According to PBEsol at r2SCAN's lattice, Al on Si's site next to B on C's site in 4H-SiC in P63mc (4H polytype, charge +4, C3v symmetry, local vibrational mode: the 2nd highest of 2, mostly of atoms other than the defect's B, in a phonon gap) (remark: its lab check passed, but had no case like this) has a harmonic wavenumber of 664 cm-1.
According to PBEsol on r2SCAN geometries, an extra In atom in amorphous Ru72B28 (relaxed from the largest voids, mean over sites) (remark: not checked against measurements; a learned potential made the glass) has a solution energy (against bulk In) of 1.59 eV.
According to DFT-HSE06, an O–Ti defect pair (O_i–Ti_Zr) in monoclinic ZrO2 (charge +1, spin 1/2, about C1 symmetry, nucleus: O with 3 Zr at 2.05 to 2.15 Å and 1 O at 2.36 Å, 2.36 Å from the atom with the most spin) has a net p spin on the atom (in its PAW sphere) of 0.070 electrons.
According to rev-vdW-DF2//r2SCAN+rVV10, the reaction SiH2Cl* → SiH2* + Cl* (decomposition of an adsorbed fragment; the group's Cl moves to a surface Si atom that is three or more bonds from its site, and its Si atom bonds to a surface Si atom that is two bonds from its site) at the two atoms of one dimer (Si-SiH2Cl and Si-Cl) on otherwise clean Si(001)-2×1, with one P atom just under the site (2.36 nm² cell) (remark: r2SCAN+rVV10 missed its lab check on barriers; the reference surface relaxed to a lower form) has an activation barrier (from the start of the path) of 0.18 eV.
According to DFT-HSE06, a F–Al defect pair (F_O–Al_Ti) in tetragonal SrTiO3 in I4/mcm (charge +1, spin 1/2, on the O site with 4 Sr and 2 Ti at a mean 2.49 Å, about C1 symmetry, nucleus: O with 1 Al at 1.88 Å, 1 Ti at 1.90 Å and 3 Sr at 2.75 to 2.80 Å, 2.71 Å from the atom with the most spin) (remark: some of the distortion may be the host's own) has an isotropic ¹⁷O hyperfine coupling a of -1.39 MHz, an axial ¹⁷O hyperfine coupling b (A∥ = a + 2b) of -2.67 MHz, a quadrupole coupling eQVzz/h of ¹⁷O of -1.46 MHz, a field-gradient asymmetry η of 0.33, a net spin on the atom (in its Voronoi cell) of 0.014 electrons and a net p spin on the atom (in its PAW sphere) of 0.013 electrons.
According to r2SCAN-D4//ωB97X-D3(BJ), the gas-phase insertion reaction of SiCl2 with SiH(CH3)3 giving CH3SiH(CH3)SiCl2CH3 (remark: the same calculation in ωB97M-V missed its lab check on activation energies) has an activation enthalpy at 298 K (from separated reactants, singlet path) of 78.5 kJ/mol.
At the PBE0-D3(BJ)//ωB97X-D3(BJ) level, the gas-phase protolysis Sn(CH3)(OH)3 + H2O → Sn(OH)4 + CH4 (remark: the same calculation in ωB97M-V missed its lab check on activation energies) shows an activation enthalpy at 298 K (from separated reactants, singlet path) of 119.2 kJ/mol.
According to RPBE//rev-vdW-DF2, AlI3* dissociation to AlI2* and I* on the Al/Ni-terminated NiAl(110) surface at a preadsorbed Cl coverage of 7.5 nm⁻² (cell cross-section 0.94 nm^2) (remark: the saddle has no imaginary mode on a rigid slab; any barrier to entering the layer is left out) has an energy of the transition state relative to the gas-phase reactant of 0.58 eV.
According to harmonic transition-state theory on rev-vdW-DF2, Zn(Me-amd)(C2H5)(ads) → Zn(Me-amd)(ads) + C2H5(ads) on Co(0001) (Me-amd: N,N'-dimethylacetamidinate) (remark: this method missed its lab check on barriers; an earlier saddle may be higher; a reactant or product has no intact minimum) has a log10 of the backward rate constant in s⁻¹ (300 °C, per site at unit coverages) of 3.8.
At the DFT-r2SCAN level, an O atom (bonded to 3 Ga at 1.87 to 2.04 Å) in amorphous ternary oxide containing gallium and zinc in a mole ratio of 5 to 1 (pristine structure from quench run 5) (remark: such values missed their lab check; a learned potential made the glass) shows a quadrupole coupling C_Q of ¹⁷O of 4.73 MHz and a field-gradient asymmetry η of 0.44.
According to HSE06 on r2SCAN+rVV10 geometries, ZrO2 (polar orthorhombic Pca2₁) doped with Ca on 6.25% of the cation sublattice and charge-balanced by vacancies on 3.12% of O sites ((001) film under 0% biaxial strain, one quasirandom Zr30Ca2O62 supercell, lowest of the unconstrained polarization-reversal paths found, 32 f.u. reversed) (remark: not checked against measurements; the polar phase is strongly distorted) has a switching barrier of 59.0 meV per formula unit.
According to DFT-r2SCAN, an In atom (with a share of the trapped electrons; neighbours O at 2.15, 2.18, 2.19 and 2.32 Å; nearest metal In at 2.88 Å; 2.01 Å from the defect) at an O vacancy (charge 0; the missing O was bonded to 3 In; nearest metals In at 1.8 Å, In at 2.0 Å, In at 2.6 Å, In at 3.5 Å and In at 3.8 Å) in In2O3 in the amorphous state (remark: such values missed their lab check, which had only other elements; a learned potential made the glass; the structure isn't a minimum in HSE06; the sign means little, as η is near 1) has a quadrupole coupling C_Q of ¹¹⁵In of 230 MHz and a field-gradient asymmetry η of 0.91.
According to DFT-r2SCAN, Re migration by the vacancy mechanism in Ni2Al3 in P-3m1 (on Al's site, paired with a vacancy of Al) (remark: not checked against measurements; the host rearranges differently round the pair and the lone vacancy; in the lowest pair an atom of Ni has filled the Al vacancy and left its own site empty) has a solute-vacancy binding energy (positive if they attract) of 0.36 eV.
At the r2SCAN on r2SCAN+rVV10 geometries level, a Si atom (bonded to 3 C and N) of intact adsorbed SiMe3(NMe2) on clean Si(111)-(2×2) adatom–rest-atom surface (0.65 nm⁻² coverage) (remark: the real surface's full reconstruction is left out) shows a Bader charge of Si (ground state) of 2.83 e, a Bader charge of Si (with the core hole, counting its charge) of 1.97 e and an adsorbate's gain of Bader electrons with the core hole (which overstates the charge transfer) of 0.14.
According to HSE06 on r2SCAN geometries, an O atom (bonded to 1 In and 2 Ga; 2.65 Å from the defect) at interstitial H (charge +1; as a hydroxyl; nearest metals Ga at 2.2 Å, Ga at 2.4 Å, Ga at 2.7 Å, Ga at 2.7 Å and Ga at 2.8 Å) in amorphous ternary oxide containing indium and gallium in a mole ratio of 1 to 2 (remark: such values missed their lab check; a learned potential made the glass; includes a lasting rearrangement of the glass) has a quadrupole coupling C_Q of ¹⁷O of 5.87 MHz.
According to DFT-r2SCAN, a Ga atom (bonded to 4 O; 2.96 Å from the defect) at interstitial H (charge -1; as H on metal; nearest metals Ga at 1.6 Å, Ga at 2.5 Å, Ga at 2.9 Å, Ga at 3.0 Å and Ga at 3.2 Å) in amorphous ternary oxide containing gallium and zinc in a mole ratio of 2 to 1 (remark: such values missed their lab check; a learned potential made the glass; usually not the lowest form at this charge) has a quadrupole coupling C_Q of ⁷¹Ga of -18.8 MHz and a field-gradient asymmetry η of 0.31.
According to HSE06 on r2SCAN geometries, an O atom (bonded to 1 In, 1 Ga and 1 Zn; 1.71 Å from the defect) at an O vacancy holding two H (charge +2; as one H on metal and a hydroxyl; the missing O was bonded to 4 Zn; nearest metals Zn at 1.8 Å, Zn at 2.1 Å, Zn at 2.7 Å, Zn at 2.9 Å and Ga at 3.5 Å) in amorphous 1:3:6 indium-gallium-zinc oxide (remark: such values missed their lab check; a learned potential made the glass) has a quadrupole coupling C_Q of ¹⁷O of 3.43 MHz.
According to PW6B95-D3(BJ)//ωB97X-D3(BJ), the product complex of the gas-phase protolysis CuCl + HBr → CuBr + HCl (singlet) (remark: not checked against measurements) has an enthalpy at 298 K relative to the separated reactants of -97.2 kJ/mol.
According to r2SCAN on r2SCAN+rVV10 geometries, a free-standing (111) film of 6 cation layers cut from monoclinic (P21/c) ZrO2 (bare, doped with 2 Al for Zr and 1 O vacancy per 49 Å² cell, dopants in the outermost cation layer) (remark: the same calculation in r2SCAN+rVV10 missed its lab check) has a segregation energy from the film's middle (negative if favorable) of -0.887 eV per Al.
At the DFT-r2SCAN level, substitutional Ti on Mo sites at the MoSi2(110)/TiN(111) interface (tetragonal MoSi2, N-terminated TiN) (on the most loosely packed Mo site, 0.71 nm²/solute, 4:9 matched surface cells, rotated 0.1°, TiN strained by 0.9%/0.6%) (remark: not checked against measurements; an idealized interface, with no sites tried inside the TiN) shows a segregation energy from a substitutional site in bulk MoSi2 (negative if bound) of 0.19 eV.
According to PBEsol on rescaled r2SCAN geometries, an unsupported nanowire of diameter 0.74 nm with its axis along [100], made of TaN in Fm-3m (18 atoms/cell, cell formula Ta9N9, 300 K, I ∥ wire axis) (remark: not checked against measurements) has a ballistic conductance (Fermi level shifted by -0.2 eV) of 6.01 G₀, a ballistic conductance (Fermi level shifted by -0.1 eV) of 6.00 G₀, a ballistic conductance (Fermi level shifted by +0.1 eV) of 5.97 G₀ and a ballistic conductance (Fermi level shifted by +0.2 eV) of 5.56 G₀.
According to rev-vdW-DF2//r2SCAN+rVV10, the reaction O-SiH(NMe2)(OH)* + H2O → O-SiH(OH)2* + HNMe2 (co-reactant's ligand exchange; following O-H* + SiH(NMe2)3 → O-SiH(NMe2)2* + HNMe2 and then O-SiH(NMe2)2* + H2O → O-SiH(NMe2)(OH)* + HNMe2; the grafted Si is bonded to one O of the surface) on α-cristobalite SiO2(101) surface with 4.9 single silanol groups/nm² (slab area 1.63 nm² per cell) (remark: not checked against measurements; the by-product is still bonded) has a reaction energy (from the separated reactants to the adsorbed products, before desorption) of -0.23 eV and a desorption energy of the gaseous product of 0.32 eV.
At the ωB97M-V//ωB97X-D3(BJ) level, the gas-phase formation of WClI4 and HCl from WCl2I3 and HI by protonolysis (remark: this method missed its lab check on activation energies; strong spin-orbit coupling is left out) shows an activation enthalpy at 298 K (from separated reactants, doublet path) of 32.9 kJ/mol.
According to PBEsol on rescaled r2SCAN geometries, an unsupported nanowire of diameter 0.99 nm with its axis along [110], made of Os2Al3 in I4/mmm (25 atoms per unit cell, composition Al15Os10) (remark: not checked against measurements; partly reconstructed from the ideal cut) has an excess energy over the bulk crystal (0 K) of 0.919 eV/atom and an excess energy per nominal surface area (0 K) of 2.68 J/m².